Calculated properties

* Ni3PtAl4 in Pmmm: r2SCAN density of electronic states g(E) within roughly 0.2 eV on either side of the Fermi level 0.343 states/eV per atom
* TiPdCu in I4mm, on the lattice of HfPdCu: WC density of electronic states g(E) within roughly 0.2 eV on either side of the Fermi level 0.662 states/eV per atom, mean magnitude of the group velocity on the Fermi surface 2.750 10⁵ m/s
* SrZn2AlSi in Imm2, at the lattice parameters of CaZn2AlSi: HSEsol density of electronic states g(E) within roughly 0.2 eV on either side of the Fermi level 0.167 states/eV per atom
* CaPtGe in Imm2: optPBE-vdW density of electronic states g(E) within roughly 0.2 eV on either side of the Fermi level 0.369 states/eV per atom
* Mo7Rh in P4/mmm: r2SCAN density of electronic states g(E) within roughly 0.2 eV on either side of the Fermi level 1.006 states/eV per atom
* Ti in P6/mmm, +2.4% uniaxial strain along [1-100], other dimensions held: AM05 (remark: doubtful: the average over energy may be far from the value at the Fermi level itself, and can even change the other way) density of electronic states g(E) within roughly 0.2 eV on either side of the Fermi level 1.022 states/eV per atom
* rhombohedral perovskite LaCuO3, (10-10) in-plane biaxial strain of -1.5%: LDA density of electronic states g(E) within roughly 0.2 eV on either side of the Fermi level 0.272 states/eV per atom, ΔE vs. the undeformed cell 4.073 meV atom⁻¹, mean in-plane stress (negative in compression) -4.178 GPa
* CaY2Cu in P4/mmm: SCAN density of electronic states g(E) within roughly 0.2 eV on either side of the Fermi level 0.910 states/eV per atom, mean magnitude of the group velocity on the Fermi surface 2.866 10⁵ m/s
* Mo in Fddd: LDA (VWN) density of electronic states g(E) within roughly 0.2 eV on either side of the Fermi level 0.752 states/eV per atom, mean magnitude of the group velocity on the Fermi surface 5.082 10⁵ m/s
* TiMo4Al3 in I4/mmm, at the lattice parameters of TiCu4Al3: AM05 density of electronic states g(E) within roughly 0.2 eV on either side of the Fermi level 1.046 states/eV per atom
* SnGe in C2/m, under 2 GPa: PBEsol density of electronic states g(E) within roughly 0.2 eV on either side of the Fermi level 0.029 states/eV per atom
* ScAlGa in Cmcm: r2SCAN-L density of electronic states g(E) within roughly 0.2 eV on either side of the Fermi level 0.511 states/eV per atom
* MgScSn2 in P4/mmm: AM05 density of electronic states g(E) within roughly 0.2 eV on either side of the Fermi level 0.526 states/eV per atom
* TaNb2Ru in F-43m: r2SCAN+rVV10 density of electronic states g(E) within roughly 0.2 eV on either side of the Fermi level 0.579 states/eV per atom, mean magnitude of the group velocity on the Fermi surface 5.156 10⁵ m/s, Drude ħω_p (rms average over x, y and z) 5.864 eV, orientation-averaged ρλ product 9.592 10⁻¹⁶ Ω m²
* GaSn in P-6m2: rMS-RPBEl density of electronic states g(E) within roughly 0.2 eV on either side of the Fermi level 0.486 states/eV per atom
* NiCu3Al2 in Cmmm: vdW-DF3-opt2 density of electronic states g(E) within roughly 0.2 eV on either side of the Fermi level 0.369 states/eV per atom